First-principles data

When a scheelite LuPO4(001) slab (film thickness 11.0 Å) is calculated with WC, the electron affinity (EA) is 2.07 eV.
When the (11-20) surface of RaCa2As2 (space group P-3m1) (9.7 Å film) is calculated with SCAN, the electron affinity (EA) is 2.38 eV.
When a tetragonal Tl2CdGeSe4(001) slab (space group I-42m, no. 121) (film thickness 6.7 Å) is calculated with PBEsol, the electron affinity (EA) is 5.28 eV.
We ran PBEsol on the (100) surface of InGa2As2Sb (space group Imm2) (8.4 Å film) and found that its electron affinity (EA) is 3.93 eV.
When a rhombohedral BaThSb2(11-20) slab (space group R-3m, no. 166) (film thickness 4.6 Å) is calculated with HISS, the electron affinity (EA) is 2.76 eV.
We ran LDA on a trigonal InAl3P2Sb2(11-20) slab (space group P3m1, no. 156) (film thickness 10.4 Å) and found that its electron affinity (EA) is 4.13 eV.
We ran HISS on a rhombohedral LaAgSeTe(11-20) slab (space group R-3m, no. 166) (film thickness 7.1 Å) and found that its electron affinity (EA) is 2.84 eV.
When a tetragonal Y2VAsO8(100) slab (space group I-4m2, no. 119) (film thickness 10.6 Å) is calculated with PBEsol, the electron affinity (EA) is 4.20 eV.
When a (10-10) slab of AlSiO3 (~8 Å thick, indexed on the ordered crystal's axes, outermost O replaced by S) is calculated with r²SCAN, the electron affinity (EA) is 2.50 eV.
We ran PBEsol on a tetragonal Na2AgAsS4(100) slab (space group I-4, no. 82) (film thickness 7.0 Å) and found that its electron affinity (EA) is 4.10 eV.
When a monoclinic CdSnGe2O6(001) slab (space group C2/c, no. 15) (film thickness 5.3 Å) is calculated with HISS, the electron affinity (EA) is 3.23 eV.
We ran PBEsol on an orthorhombic Pb4S3Se(010) slab (space group Pmmn, no. 59) (film thickness 9.0 Å) and found that its electron affinity (EA) is 3.64 eV.
We ran HSEsol on a tetragonal MgSnBi2(110) slab (space group I-42d, no. 122) (film thickness 9.5 Å) and found that its electron affinity (EA) is 4.12 eV.
When the (010) surface of CaAl2O4 (space group P21/m) (7.5 Å film) is calculated with PBEsol, the electron affinity (EA) is 1.48 eV.
We ran N12-SX on an orthorhombic BiGaO3(100) slab (space group Pnma, no. 62) (film thickness 8.4 Å) and found that its electron affinity (EA) is 2.46 eV.
We ran HISS on a trigonal InSiO3(11-20) slab (space group P-31m, no. 162) (film thickness 9.5 Å) and found that its electron affinity (EA) is 3.96 eV.
When a neutral Se vacancy (site 2 of 3) in a sheet of Hf2Pt2S3Se5 (36-atom cell) is calculated with HSE06 (remark: doubtful), the electron affinity (EA) is 4.69 eV.
We ran PBEsol on a monoclinic ScInCrF6(100) slab (space group C2, no. 5) (film thickness 5.8 Å) and found that its electron affinity (EA) is 2.69 eV.
We ran PBEsol on an orthorhombic Ba2ZnBi2(100) slab (space group Cmc2_1, no. 36) (film thickness 4.9 Å) and found that its electron affinity (EA) is 1.85 eV.
When a rhombohedral LaZnPS(11-20) slab (space group R-3m, no. 166) (film thickness 6.5 Å) is calculated with PBEsol, the electron affinity (EA) is 3.03 eV.
When a tetragonal CdSn4Se5(110) slab (space group I4/m, no. 87) (film thickness 13.2 Å) is calculated with PBEsol, the electron affinity (EA) is 3.85 eV.
We ran LDA on a (100) slab of BaGaAlTe4 (~8 Å thick, indexed on the ordered crystal's axes) and found that its electron affinity (EA) is 4.08 eV.
We ran PBEsol on a monoclinic Tl2Cu2ZrS4(010) slab (space group C2/m, no. 12) (film thickness 7.4 Å) and found that its electron affinity (EA) is 3.78 eV.
When a trigonal BaFeO6I(11-20) slab (space group P312, no. 149) (film thickness 5.2 Å) is calculated with HSE12s (remark: not the ground state), the electron affinity (EA) is 5.52 eV.
When a monoclinic K2CaSn2S4(100) slab (space group C2/m, no. 12) (film thickness 19.5 Å) is calculated with HISS, the electron affinity (EA) is 2.63 eV.
We ran TASK on an orthorhombic GaAl4PAs4(100) slab (space group Imm2, no. 44) (film thickness 8.0 Å) and found that its electron affinity (EA) is 3.66 eV.
When a monoclinic Ba2CoB2O6(010) slab (space group C2/m, no. 12) (film thickness 7.9 Å) is calculated with HSE06 (remark: not the ground state), the electron affinity (EA) is 1.52 eV.
When a trigonal CdCo2F6(10-10) slab (space group P-31m, no. 162) (film thickness 13.4 Å) is calculated with HSE06, the electron affinity (EA) is 3.29 eV.
When a tetragonal Ga3Al2As5(100) slab (space group I-4m2, no. 119) (film thickness 4.0 Å) is calculated with r²SCAN, the electron affinity (EA) is 3.61 eV.
When an orthorhombic SrAu2SnSe4(010) slab (space group I222, no. 23) (film thickness 11.8 Å) is calculated with LDA, the electron affinity (EA) is 4.57 eV.
When a tetragonal Cs3Au2Br(110) slab (space group P4/mmm, no. 123) (film thickness 5.9 Å) is calculated with HSE06, the electron affinity (EA) is 1.48 eV.
We ran r²SCAN+D3(BJ)-ATM on the (100) surface of SrSeO3 (space group Pnma) (6.2 Å film) and found that its electron affinity (EA) is 0.90 eV.